First-principles data

According to DFT (PBEsol), AlIn2GaTe3Se (No. 71) has an E_form of -0.27 eV per atom.
According to rev-vdW-DF2, MoSeTe (No. 164) has an E_form of -0.44 eV per atom.
According to RPBE+D3, Bi2SSeTe (R3m) has an E_form of -0.37 eV per atom.
According to MACE-MPA-0 (machine-learned potential), ZrPdTe4 (No. 12) has an E_form of -0.54 eV per atom.
According to DFT-LDA, IrSbTe (Pca21) (remark: doubtful: it includes the strain energy of another functional's geometry) has an E_form of -0.40 eV per atom.
According to DFT (PBE), Ti2NbVO8 (No. 71) has an E_form of -2.78 eV per atom.
According to MACE-MPA-0 (machine-learned potential), InGa2AlO6 (No. 146) has an E_form of -2.19 eV per atom.
At the DFT-LDA level, InAlSb2 (No. 31) shows an E_form of -0.13 eV per atom.
According to DFT (PBEsol), FeNiB (Fmmm) has an E_form of -0.32 eV per atom.
According to DFT (PBE), InGaSb2 (No. 156) has an E_form of -0.11 eV per atom.
At the vdW-DF-cx level, ScInGa2O6 (No. 146) shows an E_form of -2.36 eV per atom.
At the PET-OMat-S (machine-learned potential) level, Si5C3 (No. 215) shows an E_form of 0.14 eV per atom.
At the DFT (PBE) level, Sc2InAlGaN5 (No. 8) shows an E_form of -0.84 eV per atom.
According to DFT-LDA, VTaC2 (P-6) (remark: doubtful: it includes the strain energy of another functional's geometry) has an E_form of -0.01 eV per atom.
At the DFT (PBEsol) level, CoNiAs2 (No. 58) shows an E_form of -0.24 eV per atom.
At the DFT (PBEsol) level, ZnNi3TiSiO8 (R3m) shows an E_form of -1.72 eV per atom.